ZnMg3STe3 (R3m) / DFT-r2SCAN / E_form: -1.0 eV per atom
CdZnSnO4 (Pmma) / HSE06@PBE / calculated smallest direct gap: 2.112 eV
TlInF6 (P-3) / DFT-HSE06 / calculated bandgap: 4.1 eV
NbCo4Al3 (I4/mmm), +1% biaxial strain in the (001) plane / DFT-r2SCAN / lattice parameter along the a axis: 4.143 Å / length of lattice vector c: 11.51 Å / density: 6.883 g/cm^3 / mean NN distance: 2.502 Å / shortest Nb nearest-neighbour distance: 2.537 Å / maximum first-shell bond length around niobium: 2.537 Å
orthorhombic IrSi, +3% uniaxial strain parallel to [010] / DFT-PBEsol / electronic DOS in a window of about ±0.2 eV centered on the Fermi energy: 0.491 states/eV per atom / strain energy per atom: 3.683 meV per atom / applied uniaxial stress (σ > 0 for tension): 2.330 GPa
FeCo3 (Pmmn) / DFT-HSE06 / calculated bandgap: 0.0 eV
Cu2CoI4 (Fmm2), +0.75% biaxial strain in the (001) plane / DFT-r2SCAN / lattice parameter along the a axis: 8.620 Å / b-axis lattice constant: 8.623 Å / length of lattice vector c: 11.68 Å / density: 5.306 g/cm^3 / mean NN distance: 2.595 Å / shortest Cu nearest-neighbour distance: 2.608 Å
MgAuPd2 (P4_2/mmc) / DFT-PBEsol / E_form: -0.5 eV per atom
Al2Rh3IrW2 (Amm2) / AM05 / electronic DOS in a window of about ±0.4 eV centered on the Fermi energy: 0.361 states/eV per atom
I2Br (C2), +1% uniaxial strain along [100] / rev-vdW-DF2 / hole effective mass (harmonic mean over directions): 0.792 m_0 / strain energy per atom: 0.042 meV per atom / applied uniaxial stress (σ > 0 for tension): 0.089 GPa
ScAgCu2F8 (I-4), +3.6% biaxial strain in the (001) plane / DFT-HSE06 / calculated bandgap: 3.2 eV
MnAu2SiSe4 (I-42m) / optB86b-vdW / electronic DOS in a window of about ±0.2 eV centered on the Fermi energy: 0.082 states/eV per atom / spin polarization near the Fermi level: 45.96 % / largest local magnetic moment (spin contribution): 4.123 Bohr magnetons